DFT results

CdZrNi2 (P4/mmm) was studied in r²SCAN, where its density of states within about 0.2 eV of the Fermi level equals 0.660 states/eV per atom, its mean Fermi velocity equals 4.188 10⁵ m/s, its Drude plasma energy (mean over directions) equals 4.919 eV, its Drude plasma energy (in the basal plane) equals 4.914 eV, its Drude plasma energy (along c) equals 4.930 eV and its resistivity times mean free path, ρλ (mean over directions) equals 10.07 10⁻¹⁶ Ω m².